DFT results

1. rhombohedral Ti3RuTe6 in R-3, #148: r2SCAN + spin-orbit coupling magnetic anisotropy ΔE -0.24 meV per magnetic atom
2. tetragonal FePtAu2 in P4mm, #99: r2SCAN + spin-orbit coupling magnetic anisotropy ΔE -1.0 meV per magnetic atom
3. rhombohedral Hf2VMn3 in R-3m, #166: r2SCAN + spin-orbit coupling magnetic anisotropy ΔE 1.0 meV per magnetic atom
4. tetragonal LaFePdSi2 in I-4m2, #119: r2SCAN + spin-orbit coupling magnetic anisotropy ΔE 0.24 meV per magnetic atom
5. La2TiPd3Sb4 in P-4m2: r2SCAN + spin-orbit coupling magnetic anisotropy ΔE -0.45 meV per magnetic atom
6. rhombohedral CrCl3 in R-3, #148: r2SCAN + spin-orbit coupling magnetic anisotropy ΔE -0.0056 meV per magnetic atom
7. tetragonal CsMnP in P4/nmm, #129: r2SCAN + spin-orbit coupling magnetic anisotropy ΔE 0.17 meV per magnetic atom
8. tetragonal Mn2Co5SnB2 in P4/mbm, #127: r2SCAN + spin-orbit coupling magnetic anisotropy ΔE 0.098 meV per magnetic atom
9. orthorhombic MnPd5Zn6 in Immm, #71: r2SCAN + spin-orbit coupling magnetic anisotropy ΔE 0.14 meV per magnetic atom
10. tetragonal Sc4FeIr3 in I4/mmm, #139: r2SCAN + spin-orbit coupling magnetic anisotropy ΔE 1.1 meV per magnetic atom
11. tetragonal LaCo2GeP in I4mm, #107: r2SCAN + spin-orbit coupling magnetic anisotropy ΔE -0.28 meV per magnetic atom
12. orthorhombic Sc5Mn2C7 in Cmmm, #65: r2SCAN + spin-orbit coupling magnetic anisotropy ΔE 0.035 meV per magnetic atom
13. orthorhombic NiCu in Pmma, #51: r2SCAN + spin-orbit coupling magnetic anisotropy ΔE 0.018 meV per magnetic atom
14. V3IrPt2 in Imma: r2SCAN + spin-orbit coupling magnetic anisotropy ΔE 0.59 meV per magnetic atom
15. tetragonal MnPd4Zn5 in P4/mmm, #123: r2SCAN + spin-orbit coupling magnetic anisotropy ΔE 0.12 meV per magnetic atom
16. orthorhombic Ti4VN in Cmc2_1, #36: r2SCAN + spin-orbit coupling magnetic anisotropy ΔE 0.019 meV per magnetic atom